With HSE, we obtain for C_O defect near the interface between amorphous HfO2 and the amorphous InGaZn4O7 beneath it (within non-crystalline HfO2, 0.2 Å from interface no. 1) (remark: one site in one model; one charge is only metastable; includes a wider rearrangement of the stack; an unsure charge correction; its depth differs with its charge; this method missed its lab check) a (+6/+5) charge transition level above the a-InGaZn4O7 VBM of 3.13 eV.